Calculated properties

Ga2AlAs3 in P63mc, substitutional Zn impurity at the Ga site (site 2 of 2), substitution level 1/12 by r²SCAN => substitution energy 0.82 eV
PbMgSSe in R3m, substitutional Ga impurity at the Pb site, substitution level 1/7 by PBEsol => substitution energy 0.77 eV